## BInN2 in P3m1, #156
GGA-PBEsol results
D_calc: 6.143 g/cm³
mean NN distance: 1.702 Å
a-axis length: 3.040 Å
unit-cell edge length c: 5.189 Å
⟨dNN⟩ (In site, 4-fold coordination): 2.077 Å

## MnPtNi6 in P4/mmm
GGA-PBE results
D_calc: 10.58 g/cm³
mean NN distance: 2.533 Å
a-axis length: 3.611 Å
unit-cell edge length c: 7.249 Å
⟨dNN⟩ (Pt site, 12-fold coordination): 2.578 Å

## cubic elpasolite cesium lithium lanthanum bromide
GGA-PBE results
D_calc: 3.956 g/cm³
mean NN distance: 3.053 Å
a-axis length: 11.44 Å
⟨dNN⟩ (Br site, 2-fold coordination): 2.859 Å
measured: a = 11.279 Å (elpasolite (cubic K2NaAlF6 type), powder X-ray diffraction); Cs2LiLaBr6 (elpasolite, Fm-3m): density 4.2 g/cm³ (single crystal, Ce-doped)

## hcp hafnium in P6_3/mmc, #194
r²SCAN results
D_calc: 13.33 g/cm³
a-axis length: 3.195 Å
unit-cell edge length c: 5.031 Å
measured: density 13.09 g/cm³ (at STP), a = 3.195 Å